Crystal  Space group  Case  Method  Remark  CBM depth below vacuum [eV]
Bi3SbTe6  Cm  2D form, 2 layers thick  r2SCAN+D4  doubtful  4.3
zircon-type LaO4V  -  (110) facet, 7.9 Å thick film  DFT (PBEsol)  -  4.3